Computed values

Q: What does r2SCAN+rVV10 give for SnTeY (P4/nmm)?
A: The smallest tin–tin separation d_min is 2.96 Å and the NN Y–Te separation is 3.11 Å.

Task: estimate the r2SCAN+U result for CrO3Tl (Pnma).
Answer: NN Cr–O separation 1.99 Å and NN Tl–O separation 2.23 Å

Q: What does DFT-r2SCAN give for Al3Hf3NiRh2 (P-62m)?
A: The NN Ni–Al separation is 2.44 Å, the NN Rh–Al separation is 2.73 Å and the NN Hf–Rh separation is 2.74 Å.

Q: What does DFT-r2SCAN give for Mg2Sr8Zn (C2/m)?
A: The NN Sr–Zn separation is 3.30 Å and the NN Sr–Mg separation is 3.57 Å.

Q: What does DFT-r2SCAN give for Ge2SnY4 (I-42d)?
A: The NN Y–Ge separation is 2.90 Å and the NN Y–Sn separation is 3.02 Å.

Q: What does DFT-r2SCAN give for AgF6Li2 (P42/mnm)?
A: The NN Li–F separation is 1.90 Å and the NN Ag–F separation is 1.93 Å.

Task: estimate the r2SCAN+rVV10 result for C30H32N4O2S2 (P-1).
Answer: NN H–N separation 1.03 Å, NN C–H separation 1.08 Å, NN C–O separation 1.33 Å, NN C–N separation 1.34 Å, smallest carbon–carbon separation d_min 1.35 Å and NN C–S separation 1.68 Å

Task: estimate the DFT-r2SCAN result for F6MgNaZn (P42nm).
Answer: NN Zn–F separation 1.94 Å, NN Mg–F separation 1.98 Å and NN Na–F separation 2.18 Å

Task: estimate the DFT-r2SCAN result for Ga2Mn6Sn4Zr (P6/mmm).
Answer: NN Mn–Ga separation 2.69 Å, NN Mn–Sn separation 2.78 Å and NN Zr–Sn separation 2.98 Å

Q: What does DFT-r2SCAN give for V2Rh3Ir3 (Amm2)?
A: The NN V–Ir separation is 2.65 Å and the NN V–Rh separation is 2.65 Å.

Q: What does r2SCAN+rVV10 give for Ba4AsPI2 (P2/m)?
A: The NN Ba–P separation is 3.20 Å, the NN Ba–As separation is 3.24 Å and the NN Ba–I separation is 3.67 Å.

Q: What does DFT-r2SCAN give for AgBa2Ga7 (P-4m2)?
A: The smallest gallium–gallium separation d_min is 2.65 Å, the NN Ag–Ga separation is 2.67 Å and the NN Ba–Ga separation is 3.46 Å.

Q: What does DFT-r2SCAN give for Ba6PtRhSr2 (Fm-3m)?
A: The NN Ba–Rh separation is 3.12 Å, the NN Ba–Pt separation is 3.19 Å and the NN Ba–Sr separation is 4.46 Å.

Task: estimate the DFT-r2SCAN result for CuInNiPt (F-43m).
Answer: NN Ni–In separation 2.64 Å and NN Pt–Cu separation 2.64 Å

Q: What does DFT-r2SCAN give for AuZn (P213)?
A: The NN Au–Zn separation is 2.66 Å.

Task: estimate the DFT-r2SCAN result for CeNi5Si2 (Immm).
Answer: NN Ni–Si separation 2.20 Å and NN Ce–Si separation 2.98 Å

Q: What does r2SCAN+rVV10 give for C9H7FeO4 (P-1)?
A: The NN H–C separation is 1.08 Å, the NN C–O separation is 1.15 Å, the smallest carbon–carbon separation d_min is 1.42 Å and the NN Fe–C separation is 1.74 Å.

Q: What does r2SCAN+U give for CuGe2MgO6 (C2/c)?
A: The NN Ge–O separation is 1.70 Å, the NN Cu–O separation is 1.95 Å and the NN Mg–O separation is 1.99 Å.

Q: What does DFT-r2SCAN give for Cs4Au3 (I-43d)?
A: The NN Cs–Au separation is 3.62 Å.

Task: estimate the DFT-r2SCAN result for Fe4Pt5Ag (P4/mmm).
Answer: NN Fe–Pt separation 2.63 Å and smallest silver–silver separation d_min 2.75 Å

Q: What does DFT-r2SCAN give for BaIn3Ir2 (Cmcm)?
A: The NN Ir–In separation is 2.67 Å and the NN Ba–In separation is 3.44 Å.

Q: What does DFT-r2SCAN give for AsCu4LaP2 (P4/nmm)?
A: The smallest phosphorus–phosphorus separation d_min is 2.29 Å, the NN Cu–P separation is 2.41 Å, the NN Cu–As separation is 2.46 Å and the NN La–P separation is 3.09 Å.

Task: estimate the DFT-r2SCAN result for CrGePO (P4/nmm).
Answer: NN Cr–O separation 2.07 Å and NN Ge–P separation 2.41 Å

Q: What does DFT-r2SCAN give for H4Hg3Sn (P-1)?
A: The smallest hydrogen–hydrogen separation d_min is 0.75 Å, the NN Hg–H separation is 2.92 Å and the NN Hg–Sn separation is 2.98 Å.

Task: estimate the DFT-r2SCAN result for Ag2Ca2Si (Immm).
Answer: NN Ag–Si separation 2.67 Å and NN Ca–Ag separation 3.09 Å

Task: estimate the r2SCAN+rVV10 result for Zn3AsAt3 (Pm).
Answer: NN Zn–As separation 2.37 Å and NN Zn–At separation 2.70 Å

Q: What does r2SCAN+rVV10 give for Cl4CsHTl2 (Fmm2)?
A: The NN H–Cl separation is 1.56 Å, the NN Tl–Cl separation is 3.11 Å and the NN Cs–Cl separation is 3.40 Å.

Q: What does DFT-r2SCAN give for F5TiTl (Imma)?
A: The NN Ti–F separation is 1.84 Å and the NN Tl–F separation is 2.76 Å.

Task: estimate the DFT-r2SCAN result for PdAu5Ga4 (C2/m).
Answer: NN Pd–Ga separation 2.54 Å and NN Au–Ga separation 2.57 Å

Task: estimate the DFT-r2SCAN result for H6IrMgTl (P312).
Answer: NN Ir–H separation 1.67 Å, NN Mg–H separation 2.05 Å and NN Tl–H separation 2.53 Å

Task: estimate the DFT-r2SCAN result for Ba2CoH6Li (P-3m1).
Answer: NN Co–H separation 1.78 Å, NN Li–H separation 1.95 Å and NN Ba–H separation 2.79 Å

Task: estimate the r2SCAN+rVV10 result for SrMgSnSe4 (Fdd2).
Answer: NN Sn–Se separation 2.51 Å, NN Mg–Se separation 2.53 Å and NN Sr–Se separation 3.20 Å